DFT results

We ran ωB97X-D3(BJ) on the gas-phase abstraction MoO2F2 + H → MoO2F + HF and found that its Hirshfeld atomic charge of molybdenum in product 1 is 0.95 e, its H-F bond length in the second product (bond formed by the reaction) is 0.93 Å and its BO_Mayer(H–F) of the new bond in product 2 is 0.97.

We ran a collision-limit estimate on ωB97M(2)//PBE0-D3(BJ) on the gas-phase reaction GeH2Me2 → GeH2Me + Me (remark: not checked against measurements) and found that its common logarithm of an upper bound on the high-pressure-limit rate constant in s⁻¹ at 200 °C is -18.5, its common logarithm of an upper bound on the high-pressure-limit rate constant in s⁻¹ at 300 °C is -12.0 and its common logarithm of an upper bound on the high-pressure-limit rate constant in s⁻¹ at 400 °C is -7.5.

We ran HSE06 hybrid DFT on fluorine incorporated on the oxygen sublattice (F_O) in α-Al₂O₃ (R3̄c, no. 167) (in its lowest form at each charge) (remark: not checked against measurements) and found that its V_rel (q = -1, EF = VBM) is 7.6 Å^3, its relaxation volume for q = -1, EF at the CBM is -0.6 Å^3, its dΔE_f/dε for (001) in-plane biaxial strain (positive in tension), q = -1, εF = 0 at the VBM is -330 meV/%, its rate of change of the formation energy with uniaxial-stress tensile strain along [100], q = -1, Fermi energy at the valence band edge, lowest value over orientations is -174 meV/% and its maximum strain derivative of the defect formation energy over orientations, uniaxial tension along [100], charge state -1, Fermi level at the VBM is -66 meV/%.

We ran RPBE on rescaled r2SCAN geometries on a free-standing 0.92 nm diameter [110] nanowire of TaP (I41md) (20 atoms per repeat, as Ta10P10) (remark: not checked against measurements) and found that its excess energy with respect to bulk at 0 K is 0.902 eV atom⁻¹ and its excess energy normalized by the nominal surface area at 0 K is 2.09 J m-2.